## monoclinic ZrO2 [P21/c], Nb on Zr's site next to a vacancy of O, charge +2, spin 1/2, on the O site with 3 Zr at a mean 2.09 Å, about C1 symmetry, nucleus: Zr with 7 O at 2.05 to 2.28 Å, 3.4 Å from the atom with the most spin
DD-PBE0 on HSE06 geometries results
remark: hardly checked against measurements for such a metal; the isotropic part is numerically unsure by about 3 MHz; the isotropic part lacks core polarization
⁹¹Zr isotropic hyperfine coupling constant: -13.3 MHz